Simulation summary

Within r2SCAN, the (100) face of Hf2Al3 (Fdd2, No. 43) (9.5 Å film) is found to have an average distance from each atom to its closest neighbor of 2.709 Å, a vertical distance between the film's topmost and bottommost nuclei of 8.464 Å and a minimum distance between any two atoms of 2.620 Å.